Simulation summary

| Compound | Space group | Method | Mean atomic volume [Å3/atom] |
|---|---|---|---|
| La₃SbO₇ | Cmcm, No. 63 | r2SCANh | 14.9 |